Simulation summary

AlAgScLi (F-43m, cubic) | GGA-PBEsol | heat of formation: -0.37 eV atom⁻¹
scheelite-type LuAsO4 | GGA-PBEsol | heat of formation: -2.41 eV atom⁻¹
PbGe3 (C2/m, monoclinic) | r2SCAN+SOC (remark: doubtful: it includes the strain energy of another functional's geometry) | heat of formation: 0.17 eV atom⁻¹
Al3BP3Sb (P3m1, trigonal) | r2SCAN+SOC | heat of formation: -0.20 eV atom⁻¹